Simulation summary

the aqueous equilibrium [Pd(H2O)4]²⁺ + Cl⁻ ⇌ [PdCl(H2O)3]⁺ + H2O by LC-ωPBE-D3(BJ)/SMD//B3LYP-D4 with no outer waters (remark: the same calculation in ωB97M-V/SMD missed its lab check; the method's mean absolute error on like measurements is 8.8 log units) -> log10 of the binding constant at 25 °C 17.0
binding of the H2PO4⁻ anion to [Mg(H2O)6]²⁺ yielding [Mg(H2PO4)(H2O)5]⁺ + H2O in water, ligand, in any protonation state: phosphate by LC-ωPBE-D3(BJ)/SMD//B3LYP-D4 with no outer waters (remark: the same calculation in ωB97M-V/SMD missed its lab check; the method's mean absolute error on like measurements is 8.8 log units) -> log10 of the binding constant at 25 °C 4.2
binding of the CHO2⁻ anion to [Zn(H2O)6]²⁺ yielding [Zn(CHO2)(H2O)5]⁺ + H2O in water, ligand, in any protonation state: formate by r2SCAN-D4/SMD//B3LYP-D4 with no outer waters (remark: the same calculation in ωB97M-V/SMD missed its lab check; the method's mean absolute error on like measurements is 8.8 log units) -> log10 of the binding constant at 25 °C 6.6
the aqueous equilibrium [HfCl5(H2O)]⁻ + Cl⁻ ⇌ [HfCl6]²⁻ + H2O by ωB97M-V/SMD//B3LYP-D4 with 12 explicit outer waters plus a DLPNO-CCSD(T) correction found without them (remark: the same calculation in ωB97M-V/SMD missed its lab check; the method's mean absolute error on like measurements is 2.3 log units) -> log10 of the binding constant at 25 °C -5.8
the aqueous equilibrium [Ga(H2O)6]³⁺ + CH5N ⇌ [Ga(CH5N)(H2O)5]³⁺ + H2O, ligand, in any protonation state: methylamine by PBE0-D3(BJ)/SMD//B3LYP-D4 with no outer waters (remark: the same calculation in ωB97M-V/SMD missed its lab check; the method's mean absolute error on like measurements is 8.8 log units) -> log10 of the binding constant at 25 °C 7.4
the aqueous equilibrium [Cr(NH3)(H2O)5]³⁺ + NH3 ⇌ [Cr(NH3)2(H2O)4]³⁺ + H2O by LC-ωPBE-D3(BJ)/SMD//B3LYP-D4 with no outer waters (remark: the same calculation in ωB97M-V/SMD missed its lab check; the method's mean absolute error on like measurements is 8.8 log units) -> log10 of the binding constant at 25 °C 8.3
aqueous binding of C2H6O7P2²⁻ to [Zn(H2O)6]²⁺ yielding [Zn(C2H6O7P2)(H2O)4] + 2 H2O, ligand, in any protonation state: 1-hydroxyethane-1,1-diphosphonate by ωB97M-V/SMD//B3LYP-D4 with 12 explicit outer waters (remark: this method missed its lab check; the method's mean absolute error on like measurements is 1.8 log units) -> log10 of the binding constant at 25 °C 3.5, standard Gibbs energy of reaction at 25 °C -19.7 kJ/mol
substitution of Cl⁻ for H2O in [CrCl2(H2O)4]⁺ to form [CrCl3(H2O)3] in aqueous solution by ωB97M-V/C-PCM//B3LYP-D4 with no outer waters (remark: the same calculation in ωB97M-V/SMD missed its lab check) -> log10 of the binding constant at 25 °C 6.9
complexation equilibrium [InCl(H2O)5]²⁺ + Cl⁻ ⇌ [InCl2(H2O)4]⁺ + H2O in water by PBE0-D3(BJ)/SMD//B3LYP-D4 with no outer waters (remark: the same calculation in ωB97M-V/SMD missed its lab check; the method's mean absolute error on like measurements is 8.8 log units) -> log10 of the binding constant at 25 °C 13.0
binding of F⁻ to [TiF5(H2O)]²⁻ in water to give [TiF6]³⁻ and H2O by PBE0-D3(BJ)/SMD//B3LYP-D4 with 12 explicit outer waters (remark: the same calculation in ωB97M-V/SMD missed its lab check; the method's mean absolute error on like measurements is 2.2 log units) -> log10 of the binding constant at 25 °C -1.2
the aqueous equilibrium [Au(H2O)2]⁺ + NH3 ⇌ [Au(NH3)(H2O)]⁺ + H2O by ωB97M-V/SMD//B3LYP-D4 with 12 explicit outer waters (remark: this method missed its lab check; the method's mean absolute error on like measurements is 1.8 log units) -> log10 of the binding constant at 25 °C 9.2, standard Gibbs energy of reaction at 25 °C -52.3 kJ/mol
conversion of [Co(H2O)6]²⁺ to the neutral complex [Co(HPO4)(H2O)5] in aqueous solution by uptake of HPO4²⁻ and loss of H2O, ligand, in any protonation state: phosphate by ωB97M-V/SMD//B3LYP-D4 with 12 explicit outer waters (remark: this method missed its lab check; the method's mean absolute error on like measurements is 1.8 log units) -> log10 of the binding constant at 25 °C 4.7, standard Gibbs energy of reaction at 25 °C -26.7 kJ/mol
the aqueous equilibrium [Cu(C2O4)(H2O)4] + C2O4²⁻ ⇌ [Cu(C2O4)2(H2O)]²⁻ + 3 H2O, ligand, in any protonation state: oxalate by r2SCAN-D4/SMD//B3LYP-D4 with 12 explicit outer waters (remark: the same calculation in ωB97M-V/SMD missed its lab check; the method's mean absolute error on like measurements is 1.9 log units) -> log10 of the binding constant at 25 °C 4.9
F⁻ coordination to aqueous [MoF5(H2O)] forming [MoF6]⁻ with loss of H2O by PBE0-D3(BJ)/SMD//B3LYP-D4 with no outer waters (remark: the same calculation in ωB97M-V/SMD missed its lab check; the method's mean absolute error on like measurements is 8.8 log units) -> log10 of the binding constant at 25 °C 24.4
binding of the HO2⁻ anion to [Ru(HO2)(H2O)5]²⁺ yielding [Ru(HO2)2(H2O)4]⁺ + H2O in water, ligand, in any protonation state: peroxide by PBE0-D3(BJ)/SMD//B3LYP-D4 with no outer waters (remark: the same calculation in ωB97M-V/SMD missed its lab check; the method's mean absolute error on like measurements is 8.8 log units) -> log10 of the binding constant at 25 °C 23.4
aqueous equilibrium [Ce(SO4)(H2O)7]⁺ + SO4²⁻ ⇌ [Ce(SO4)2(H2O)6]⁻ + H2O, ligand, in any protonation state: sulfate by ωB97M-V/C-PCM//B3LYP-D4 with no outer waters (remark: the same calculation in ωB97M-V/SMD missed its lab check) -> log10 of the binding constant at 25 °C 18.8